First-principles data

Task: estimate the PBEsol on HSE06 geometries result for tantalum at the zirconium position paired with interstitial oxygen (Ta_Zr–O_i) in monoclinic ZrO2 [P2_1/c] (charge 0, spin 1/2, about C1 symmetry, nucleus: O with 3 Zr at 2.04 to 2.18 Å, 2.56 Å from the atom with the most spin) (remark: this charge is never the stable one).
Answer: ¹⁷O isotropic hyperfine coupling constant -5.79 MHz, anisotropic part b of the ¹⁷O hyperfine interaction (A∥ = a_iso + 2b) -6.31 MHz, oxygen-17 quadrupole coupling constant (QCC) -0.67 MHz and ∫(ρ↑ − ρ↓) dV over the atom's Voronoi cell 0.039 electrons

Q: What does HISS give for magnesium at the hafnium position paired with hydrogen at an interstitial site (Mg_Hf–H_i) in ordered Hf0.5Zr0.5O2 [Pc] (N↑ − N↓ equivalent to 1 μB at q = 0 and 0 μB at q = -1, higher-lying local minimum at q = 0) (remark: one charge is never the lowest (negative U); the carrier changes its orbital on the way; such barriers missed their lab check, and real ones can be far lower)?
A: The classical electron-capture energy barrier from the crossing of the configuration-coordinate curves, initial charge 0 is 1.91 eV and the Marcus activation energy for electron capture by the defect in charge state 0 is 2.24 eV.

Q: What does HSE06 give for interstitial H near the interface of amorphous HfO2 on amorphous In2O3 (4.9 Å into the amorphous In2O3 from interface 1, bonded to 1 O at charge +1, bonded to 1 In at charge -1, Fermi level at the VBM of amorphous In2O3, against H2 molecules) (remark: one site in one model; not checked against measurements)?
A: The defect formation energy E_f for q = +1 is -3.60 eV and the defect formation energy E_f for q = -1 is 4.18 eV.

Task: estimate the HSE06 result for a Ga atom (bonded to 3 N at 1.88 to 1.89 Å; 0.0 Å from the defect's centre; 1.1 Å into the Al0.25Ga0.75N from the interface at the metal face (0001) of Al0.25Ga0.75N) at a Ga dangling bond (backed by three N) (charge +1; 1.1 Å into the Al0.25Ga0.75N from the interface at the metal face (0001) of Al0.25Ga0.75N) in a stack of Si3N4 on polar-face Al0.25Ga0.75N (remark: one small model of the interface).
Answer: ground-state IAO charge of Ga 0.92 e

Task: estimate the RPBE on r²SCAN geometries result for indium diffusion by exchange with a vacancy in TaB2 [P6/mmm] (occupying the Ta lattice site, associated with a missing Ta atom) (remark: the same calculation in r2SCAN missed its lab check).
Answer: Q at fixed vacancy concentration 5.29 eV

Task: estimate the optB86b-vdW result for monolayer H-WTe2 on a polar monolayer of α-In2Se3-type Ga2S3 (1×1 on 1×1 cells, the polar layer strained to fit, the polar layer's dipole away from H-WTe2, which lies on its sixfold side) (remark: not checked against measurements; rough, as the gap is nearly or fully closed).
Answer: voltage of the top-side vacuum with respect to the bottom-side vacuum -1.196 V

Task: estimate the optB86b-vdW on r²SCAN geometries result for interstitial Li in V2AlC [P63/mmc] (remark: not checked against measurements).
Answer: Li defect formation energy (reference: elemental bulk Li) 2.58 eV

Q: What does RPBE//r²SCAN+rVV10 give for a neutral As atom on Si's site in clean Si(001)-2×1, strained by +1.5% in its plane (2.44 nm² cell) (remark: r2SCAN+rVV10 missed its lab check; a carrier lies partly on the slab's underside; the reference's carrier lies at the surface, so it depends on that one's depth)?
A: The sixth-layer segregation energy relative to the ninth layer, negative if favourable is -0.1 eV.

Task: estimate the optB88-vdW//rev-vdW-DF2 result for CH3CH2OH(ads) → CH2CH2OH(ads) + H(ads) on Ru(0001) with 1.3 nm⁻² of preadsorbed 2,3-dimethylbutadiene (1.59 nm² cell, dmbd: 2,3-dimethylbutadiene) (remark: the same calculation in rev-vdW-DF2 missed its lab check on clean surfaces' barriers).
Answer: intrinsic activation energy of the surface step, from the adsorbed reactant 0.76 eV and E_TS − E(separately adsorbed products) 0.72 eV

Task: estimate the r²SCAN with HSE06 band edges result for silver at the strontium position (Ag_Sr) in cubic TiSrO3 [Pm-3m] (best-case growth conditions for incorporation, μ_Ag = 0 eV and μ_Sr = -6.15 eV with the elemental standard states as zero) (remark: not checked against measurements).
Answer: formation energy at the VBM for charge state +3 -0.27 eV, formation energy at the VBM for charge state +2 0.45 eV, formation energy at the VBM for charge state +1 0.99 eV, formation energy at the VBM for charge state -1 2.56 eV and defect formation energy at mid-gap 0.89 eV

Task: estimate the r²SCAN on HSE06 geometries result for As on N's site next to interstitial H in wurtzite GaN [P63mc] (charge 0, spin 1/2, about Cs symmetry, nucleus: As with 4 Ga at 2.27 to 2.30 Å, part of the defect, 3.21 Å from the atom with the most spin) (remark: this charge is never the stable one).
Answer: ∫(ρ↑ − ρ↓) dV over the atom's Voronoi cell 0.005 electrons

Q: What does RPBE//r²SCAN+rVV10 give for the etch step (*N)SiF3 + SF4(g) → *N(SF3) + SiF4(g) (SF4 breaking the last Si-N back bond; once the site has reacted with 2 HF; the site also has a dative bond) on β-Si3N4(0001) with 6.0 NH2 and 6.0 NH per nm² (1.50 nm² cell) (remark: not checked against measurements; the reference surface relaxed to a lower form)?
A: The E_ads of the reactant (negative if bound) is 0.01 eV and the ΔE on going from isolated reactants to isolated products at the preferred site among those tested is -0.58 eV.